DFT results

DFT-PBEsol run on GaAlAsSb (R3m), -1% uniaxial strain along [0001] (remark: without LO-TO splitting) finished: highest phonon wavenumber at q = 0 (without LO–TO splitting) = 324 1/cm
PET-OMat-S (machine-learned potential) run on AlGaAs2 (Ima2) finished: formation energy = -0.41 eV per atom
DFT (LDA) run on ordered Si0.5Ge0.5 (R-3m) finished: bulk modulus K = 86 GPa
GFN1-xTB (tight binding) run on ordered Sn0.625Si0.375 (P3m1), at 2 GPa finished: average volume per atom = 28.1 Å^3/atom
DFT-PBEsol run on Sr2GaTaO6 (I4/m), -3% uniaxial strain along [001] finished: lowest zone-centre optic mode frequency (negative when imaginary) = -86.53 1/cm, direction-averaged optical dielectric constant = 4.541, n_avg (long-wavelength limit, mean over directions) = 2.131, birefringence (ne − no) = 0.005
DFT-PBEsol run on CuAu-ordered In0.5Ga0.5Sb, -0.8% uniaxial strain along [100] finished: E_strain = 0.374 meV/atom, σ_uniaxial (tensile > 0) = -0.494 GPa
GFN1-xTB (tight binding) run on Si4CGe3 (Amm2), -3% uniaxial strain along [100] finished: average volume per atom = 19.4 Å^3/atom
PET-OMat-S (machine-learned potential) run on Co2PtNi2 (R3m) finished: elastic stiffness constant C44 = 78.98 GPa